Computed values

## wurtzite-structure AlN containing 25 at.% calcium and 25 at.% tin relative to total cations, zero stress, one Al$_{24}$Ca$_{12}$Sn$_{12}$N$_{48}$ special quasirandom structure (SQS)
r2SCAN+rVV10 results
effective coordination number of Al: 3.9
mean bond distance of Al to its bonded neighbours: 1.914 Å
effective coordination number of Ca: 4.0
mean bond distance of Ca to its bonded neighbours: 2.298 Å
effective coordination number of Sn: 3.8
mean bond distance of Sn to its bonded neighbours: 2.065 Å

## sphalerite-type AlN with Sr and Si occupying 12.5% and 12.5% of the cation sublattice, respectively, zero stress, one Al$_{36}$Sr$_6$Si$_6$N$_{48}$ special quasirandom structure (SQS)
r2SCAN+rVV10 results
effective coordination number of Al: 3.9
mean bond distance of Al to its bonded neighbours: 1.904 Å
effective coordination number of Si: 3.8
mean bond distance of Si to its bonded neighbours: 1.777 Å
effective coordination number of Sr: 4.0
mean bond distance of Sr to its bonded neighbours: 2.357 Å

## zinc blende Al0.67Sc0.33N with Hf on 4.17% of the cation sites and C on 4.17% of the anion sites, stress-free, one quasi-random Al30Sc16Hf2C2N46 cell
r2SCAN+rVV10 results
effective coordination number of Al: 4.0
mean bond distance of Al to its bonded neighbours: 1.920 Å
effective coordination number of Sc: 4.0
mean bond distance of Sc to its bonded neighbours: 2.079 Å
effective coordination number of Hf: 4.0
mean bond distance of Hf to its bonded neighbours: 2.049 Å

## layered hexagonal (held flat) Al0.75Sc0.25N with As on 4.17% of the anion sites, stress-free, one quasi-random Al36Sc12N46As2 cell
r2SCAN+rVV10 results
effective coordination number of Al: 4.2
mean bond distance of Al to its bonded neighbours: 1.960 Å
effective coordination number of Sc: 4.6
mean bond distance of Sc to its bonded neighbours: 2.121 Å
effective coordination number of N: 4.3
mean bond distance of N to its bonded neighbours: 1.990 Å